Simulation summary

L11 CoPt / r²SCAN / mass per unit volume: 15.75 g/cm³ / decomposition energy (negative if stable): 87 meV atom⁻¹ / E_coh: 5.25 eV atom⁻¹ / electronic DOS g(EF): 0.87 per eV per atom [measured: CoPt (P4/mmm): density = 15.5 g/cm³ (equiatomic permanent-magnet alloy)]
Zr₂N₂Se (space group P6₃/mmc) / r²SCAN / atomic volume: 15.3 Å³ per atom
TlBa₂TaO₆ (space group Fm3̄m) / r²SCAN / E_f: -2.67 eV atom⁻¹
CuBe₂GaTe₄ (space group I4̄2m) / r2SCAN+rVV10 / mass per unit volume: 5.58 g/cm³ / decomposition energy (negative if stable): 18 meV atom⁻¹ / E_coh: 3.49 eV atom⁻¹
matlockite-type SrClF / r²SCAN / mass per unit volume: 3.98 g/cm³ / decomposition energy (negative if stable): -62 meV atom⁻¹
Rb₂NaMoF₆ (space group Fm3̄m) / r²SCAN / mass per unit volume: 4.21 g/cm³ / decomposition energy (negative if stable): -52 meV atom⁻¹ / E_coh: 4.29 eV atom⁻¹ [measured: density = 4.13 g/cm³ (elpasolite, powder)]
BaTl (space group I4/mmm) / r²SCAN / atomic volume: 37.9 Å³ per atom
double perovskite Ba₂YTaO₆ (space group Fm3̄m) / r²SCAN / E_f: -3.48 eV atom⁻¹
L21 Ni₂TaAl / r²SCAN / atomic volume: 13.1 Å³ per atom
Zr6CoHgSe (space group P-6) / r²SCAN / net magnetization: 0.00 Bohr magnetons per atom
SiNF (space group Pca21) / r2SCAN+D4 / atomic volume: 11.4 Å³ per atom
CNCl (space group Pmmn) / revPBE+D3 / mass per unit volume: 1.65 g/cm³
Hf₃O₄NCl (space group P3̄m1) / GGA-PBE / mass per unit volume: 8.68 g/cm³ / decomposition energy (negative if stable): 80 meV atom⁻¹ / E_coh: 7.11 eV atom⁻¹
Mn₂Fe₃Ti₃O₁₂ (space group P1) / r2SCAN+U / atomic volume: 10.6 Å³ per atom
V₅Re₂B₈ (space group Immm) / GGA-PBE / mass per unit volume: 8.72 g/cm³ / decomposition energy (negative if stable): 14 meV atom⁻¹ / electronic DOS g(EF): 0.41 per eV per atom
Ba2InO3Cl (space group P4/nmm) / r2SCAN+rVV10 / O p-orbital contribution to the top of the valence band: 92 %